Simulation summary

| Formula | Symmetry | System | Theory | Average N–In bond length (4 bonds of the defect N, 64-site supercell, single k-point) [angstrom] |
|---|---|---|---|---|
| zinc blende InP | F-43m | complex of a vacancy on the P sublattice and a N dopant on a P site, q = -1, point group C1 | PBEsol at r2SCAN's lattice | 2.240 |